First-principles data

ordered Hf0.8Zr0.2N (I4/m) was studied in anisotropic Eliashberg theory in r²SCAN, where its Tc within anisotropic Migdal-Eliashberg theory at the r2SCAN level equals 11.8 K. ordered Cu2Se2.5S0.5 (Pmmn) was studied in anisotropic Eliashberg theory in r²SCAN, where its Tc within anisotropic Migdal-Eliashberg theory at the r2SCAN level equals 3.2 K. Sc2Pt3Ga5 (Cmc21) was studied in anisotropic Eliashberg theory in r²SCAN, where its Tc within anisotropic Migdal-Eliashberg theory at the r2SCAN level equals 1.3 K. Within anisotropic Eliashberg theory in r²SCAN, Ag3 Pt1 (Pm-3m) is found to have a Tc within anisotropic Migdal-Eliashberg theory at the r2SCAN level of 0.0 K. Mg1 Zn4 Zr3 (I4/mmm) was studied in anisotropic Eliashberg theory in r²SCAN, where its Tc within anisotropic Migdal-Eliashberg theory at the r2SCAN level equals 0.0 K. Within anisotropic Eliashberg theory in r²SCAN, Nd2MgGe2 (P4/mbm) is found to have a Tc within anisotropic Migdal-Eliashberg theory at the r2SCAN level of 0.0 K. Within anisotropic Eliashberg theory in r²SCAN, C5 Hf1 Ti5 (C2/m) is found to have a Tc within anisotropic Migdal-Eliashberg theory at the r2SCAN level of 0.0 K. C3 In2 Zr5 (R-3m) was studied in anisotropic Eliashberg theory in r²SCAN, where its Tc within anisotropic Migdal-Eliashberg theory at the r2SCAN level equals 0.0 K.